[DFT (PBEsol)] rhombohedral Hf5CN4 (R-3m, No. 166): density of states N(E) averaged over approximately EF ± 0.2 eV = 0.272 states/eV per atom
[DFT (PBE)] monoclinic HfTi3N4 (C2/m, No. 12), +4.5% equibiaxial strain in (001): mean atomic volume = 10.8 Å³/atom
[r2SCAN+SOC] orthorhombic TaWAs2 (Pmm2, No. 25), -3.6% equibiaxial strain in (100): calculated Eg = 0.00 eV
[DFT-LDA] cubic Cs2LiIrC6N6 (Fm-3m, No. 225), +3.6% equibiaxial strain in (001): electron band mass = 0.57 m_0
[DFT (PBE)] trigonal ZnMn2Te3 (P-3m1, No. 164): magnetization M = 0.00 μB/atom
[DFT (PBEsol)] trigonal Cu3In2AlO6 (P-3m1, No. 164), -0.5% equibiaxial strain in (10-10): calculated Eg = 0.55 eV
[DFT (PBE)] orthorhombic BaSrRu2O6 (Amm2, No. 38), +2% [100] uniaxial strain: longest Sr bond length in the first coordination shell = 2.650 angstrom, mean lateral strain ε_lat = -0.649 %
[GW (G0W0 from PBEsol)] tetragonal perovskite BaTiO3, +1% [001] uniaxial strain: calculated Eg = 3.44 eV [expt.: unstrained BaTiO3 (P4mm): band gap = 3.1 eV (bulk)]
[DFT (PBEsol)] orthorhombic ZrTiO4 (Cmmm, No. 65), +0.5% equibiaxial strain in (001): lattice parameter a = 6.674 angstrom, lattice parameter b = 6.740 angstrom, unit-cell edge length c = 3.097 angstrom, ρ = 4.841 g/cm3, mean distance to the closest neighbouring atom = 1.991 angstrom, shortest center-to-vertex distance in the Ti coordination polyhedron = 1.963 angstrom [expt.: unstrained ZrTiO4 (orthorhombic, Pbcn): density = 5.15 g/cm³ (theoretical density from unit cell)]
[DFT (PBEsol)] alpha-PbO2-type SnO2 (Pbcn, No. 60) (remark: without LO-TO splitting): highest Γ-point phonon frequency = 713 cm^-1 [expt.: SnO2 (rutile, P42/mnm): highest zone-centre phonon = 776 cm⁻¹ (single crystal, B2g, Raman)]
[AM05] monoclinic Si3C2Ge (Cm, No. 8): density of states N(E) averaged over approximately EF ± 0.4 eV = 0.137 states/eV per atom
[DFT (PBE)] monoclinic Pt3Ni4 (Cm, No. 8), AFM stacking of FM (010) layers: mean atomic volume = 13.0 Å³/atom
[MACE-MPA-0 (machine-learned potential)] monoclinic ZrTiCr2N4 (P2/m, No. 10): lowest zone-centre optic mode frequency (negative when imaginary) = 44.24 cm^-1
[DFT (PBEsol)] ZnO, nanosheet: electron affinity χ = 3.90 eV
[DFT (PBEsol)] trigonal InGaAlN3 (P3m1, No. 156), +1.2% [11-20] uniaxial strain: calculated minimum direct band gap = 0.697 eV
[r2SCAN meta-GGA] trigonal InGa4AlN6 (P3m1, No. 156): ρ = 5.857 g/cm3, mean distance to the closest neighbouring atom = 1.949 angstrom, lattice parameter a = 3.229 angstrom, unit-cell edge length c = 15.85 angstrom, mean N-site bond distance (CN = 4) = 1.980 angstrom